Crystal & Symmetry & System & Functional & Remark & Substitution energy [eV] \\
\hline
MoCu3Te4 & P-43m & P substituting for Te, 1 in 16 & DFT-LDA & doubtful: it includes the strain energy of another functional's geometry & -0.47 \\
monoclinic Y$_4$SiGeTe$_2$ & P2/m, monoclinic & substitutional bismuth impurity at the tellurium site (BiTe) (site 1 of 2), sublattice concentration 1/8 & DFT (PBEsol) & - & 1.61 \\
layered perovskite K$_2$ZnF$_4$ & - & substitutional sulfur impurity at the fluorine site (SF) (6-fold site), sublattice concentration 1/20 & DFT (r2SCAN) & - & 5.89 \\
hexagonal Ti$_3$Al intermetallic & P6$_3$/mmc, hexagonal & substitutional tungsten impurity at the aluminum site (WAl), sublattice concentration 1/6 & hybrid DFT (HSE06) & doubtful: it includes the strain energy of another functional's geometry & 2.18 \\
monoclinic cadmium zinc sulfide Cd$_2$Zn$_3$S$_5$ & C2, monoclinic & substitutional aluminum impurity at the zinc site (AlZn) (site 2 of 2), sublattice concentration 1/9 & DFT (r2SCAN) & - & 0.78 \\
monoclinic In$_6$NP$_3$As$_2$ & Pm, monoclinic & substitutional germanium impurity at the indium site (GeIn) (site 2 of 6), sublattice concentration 1/12 & DFT (PBEsol) & - & 0.26 \\
orthorhombic cadmium mercury telluride CdHg$_2$Te$_3$ & Pmm2, orthorhombic & substitutional iodine impurity at the tellurium site (ITe) (site 2 of 4), sublattice concentration 1/12 & PET-OMat-S+D3(BJ) (machine-learned potential) & - & -0.42 \\
LaCu7O12 & Im-3 & Pt substituting for Cu (6-fold site), 1 in 14 & DFT (PBEsol) & - & -0.60 \\
monoclinic CaLa$_3$Pt$_8$ intermetallic & Cm, monoclinic & substitutional potassium impurity at the lanthanum site (KLa) (next to 1 Ca, 3 La and 12 Pt), sublattice concentration 1/9 & r2SCAN+SOC & - & 2.18 \\
cubic HfAu$_2$Al intermetallic & Fm$\bar{3}$m, cubic & substitutional zinc impurity at the gold site (ZnAu), sublattice concentration 1/16 & PET-OMat-S (machine-learned potential) & - & 0.75 \\
tetragonal Hf$_2$ZrAl intermetallic & P4/mmm, tetragonal & substitutional lead impurity at the aluminum site (PbAl), sublattice concentration 1/8 & WC & doubtful: it includes the strain energy of another functional's geometry & 0.62 \\
rhombohedral Sn$_7$Ge$_2$Si$_5$ & R3m, rhombohedral & substitutional aluminum impurity at the germanium site (AlGe) (next to 1 Si and 3 Sn), sublattice concentration 1/6 & DFT (PBEsol) & - & 0.39 \\
cubic VCo$_3$ intermetallic & Pm$\bar{3}$m, cubic & substitutional rhenium impurity at the vanadium site (Re$_{V}$), sublattice concentration 1/8 & hybrid DFT (HSE06) & - & 1.46 \\
tetragonal TaVMoRu intermetallic & P4mm, tetragonal & substitutional tungsten impurity at the molybdenum site (W$_{Mo}$), sublattice concentration 1/8 & hybrid DFT (HSE06) & - & 0.22 \\
orthorhombic titanium sulfide Ti$_3$S & Cmcm, orthorhombic & substitutional phosphorus impurity at the sulfur site (PS), sublattice concentration 1/6 & PET-OMat-S (machine-learned potential) & - & -0.01 \\
Zn3S2Se & P3m1 & Bi substituting for Se, 1 in 4 & DFT (r2SCAN) & - & 3.24 \\
hexagonal rubidium telluride RbTe & P$\bar{6}$2m, hexagonal & substitutional bismuth impurity at the tellurium site (BiTe) (site 2 of 2), sublattice concentration 1/18 & DFT (r2SCAN) & - & 1.58 \\
CsNiF3 & R3m & Co substituting for Ni (site 1 of 2), 1 in 6 & r2SCAN+rVV10 & doubtful: it includes the strain energy of another functional's geometry & 0.23 \\
Ga4TeS3 & Cm & Se substituting for S (site 1 of 3), 1 in 12 & r2SCAN+D3(BJ) & - & 0.21 \\
tetragonal ScRuPtSn intermetallic & I$\bar{4}$m2, tetragonal & substitutional antimony impurity at the tin site (SbSn), sublattice concentration 1/8 & DFT (PBEsol) & - & 0.30 \\
rhombohedral CaY$_3$Al$_8$ intermetallic & R3m, rhombohedral & substitutional gallium impurity at the aluminum site (GaAl) (site 3 of 4), sublattice concentration 1/32 & DFT (r2SCAN) & - & -0.16 \\
Cr3Si-type Mo$_3$Sn & - & substitutional aluminum impurity at the molybdenum site (AlMo), sublattice concentration 1/24 & hybrid DFT (HSE06) & - & 0.43 \\
1T-PtSe$_2$ & - & substitutional scandium impurity at the platinum site (ScPt), sublattice concentration 1/9 & r2SCAN+rVV10 & doubtful: it includes the strain energy of another functional's geometry & -2.65 \\
tetragonal silver manganese iodide Ag$_2$MnI$_4$ & P$\bar{4}$2m, tetragonal & substitutional gallium impurity at the manganese site (GaMn), sublattice concentration 1/4 & r2SCAN+D3(BJ) & - & 1.82 \\